Calculated properties

Ca2HgO2I2 in C2/m, on the lattice of Ca2HgO2Br2 by GGA-PBEsol → directional harmonic mean hole mass ⟨1/m_h*⟩⁻¹ 0.482 m₀
Co2 La2 Li1 Mg1 Si4 in C222, no. 21 by HSE (remark: doubtful) → density of states within about 0.2 eV of the Fermi energy 0.230 states/eV per atom, spin polarization near E_F -5.41 %
Hg2Sn2S3Te in Cm by GGA-PBEsol → mean bond length between the Hg site and its 6 nearest neighbours 2.911 Å
Pt1 Si4 in Ccce, no. 68 by MS-B86bl → volume per atom 15 Å³/atom